Crystal  Space group  Functional  Volume [Å³ per atom]
HfSiC₂  P6₃mc  DFT (PBEsol)  13